Computed values

Formula & Symmetry & Functional & Polarization extinction ratio (PER) of the wire grid at 193 nm [dB] & Transmittance of the wire-grid polariser at a wavelength of 193 nm [%] \\
\hline
YAlTe$_{2}$Cl$_{2}$ & P2/c, No. 13 & Meep, on r2SCAN with the gap of HSE06 & 30.3 & 27 \\
GeNBr & Pca2$_{1}$, No. 29 & Meep, on r2SCAN with the gap of HSE06 & 21.3 & 37 \\